At the DFT (r2SCAN) level, diffusion of the pair of substitutional W and a vacancy on Ni sites along the Σ5 (310)[001] symmetric tilt grain boundary in CsCl-type NiAl (remark: not checked against measurements) shows a segregation energy from the same defect in bulk NiAl (negative if bound) of -1.32 eV.